pristine rhodium (111) substrate, surface Rh atom (bonded to 9 Rh, and to C of the adsorbate; level with the adsorbate-free surface's top heavy atom) beside intact adsorbed RuCp2, surface concentration Γ = 1.01 nm⁻² | r2SCAN ΔSCF on r2SCAN+rVV10 geometries (remark: its lab check passed, but had no case like this; partly dissociated, with a bond stretched by over 18%; at best metastable, as a reacted form is lower) | Rh 3d5/2 binding energy (referenced to the Fermi level, calibrated to one measured line): 307.04 eV | ΔE_B(Rh 3d5/2) relative to the substrate line: -0.18 eV | initial-state contribution to the Rh 3d5/2 core-level shift relative to the substrate peak: -0.41 eV | final-state contribution to the Rh 3d5/2 core-level shift relative to the substrate peak: 0.23 eV